| Crystal | Symmetry | System | Functional | Remark | Result | measured |
|---|---|---|---|---|---|---|
| Al₄Co₂NbRu₃(110) surface | No. 99 | slab thickness = 8.5 Å | r2SCAN | doubtful: the cells may be in different spin or electronic states, so their differences needn't come from the stated change | γ_surf 2.2 J/m2 | - |
| Al₄InPSb₄ | No. 82 | - | PBEsol | - | E_form -0.2 eV atom⁻¹ | - |
| CdGeIn₂O₆ | No. 146 | neutral In vacancy (site 1 of 2), 40 atoms/cell | r2SCAN | - | average outward breathing displacement of the defect's nearest neighbours 0.175 Å; maximum displacement of a host atom from its unrelaxed position 0.487 Å | - |
| AlC₄TaTi₆ | No. 187 | neutral O interstitial defect, 48-atom simulation cell, with respect to the elemental phases | SevenNet-l3i5 (machine-learned potential) | - | E_form -4.2 eV | - |
| O₂Zr(010) surface | No. 12 | slab thickness = 16.3 Å | HSE06 | - | conduction band minimum below the vacuum level 2.1 eV | O2Zr (phase not stated): electron affinity 2.4 eV |
| As₂BaO₈Ti | No. 147 | neutral native Ti interstitial, 36-atom simulation cell, with respect to the elemental phases | PBEsol | - | E_form -3.1 eV | - |
| O₆PbSnSr₂ | No. 14 | - | PBEsol | - | E_form -2.1 eV atom⁻¹ | - |
| Ti5V3O16 | P1 | - | PBEsol+DMFT | - | calculated Eg 0.4 eV | - |
| AgS₂(001) surface | No. 205 | slab thickness = 9.2 Å | HSE06 | - | vacuum work function 5.5 eV | - |
| Ag₅Pt₃(110) surface | No. 123 | slab thickness = 4.0 Å | BLYP | - | vacuum work function 4.5 eV | - |
| As₂BaIrRu(100) surface | No. 119 | slab thickness = 6.1 Å | r2SCAN | - | γ_surf 1.3 J/m2 | - |
| AlGaZr | No. 62 | neutral Zr-on-Ga antisite defect, 24-atom simulation cell, with respect to the elemental phases | r2SCAN | - | E_form 3.3 eV | - |